Task: estimate the DFT-r2SCAN result for CaAu5Zn2 (Immm, no. 71).
Answer: reflectance at a wavelength of 450 nm 64 %, reflectance at a wavelength of 550 nm 76 %, reflectance at a wavelength of 633 nm 77 % and reflectance at a wavelength of 650 nm 77 %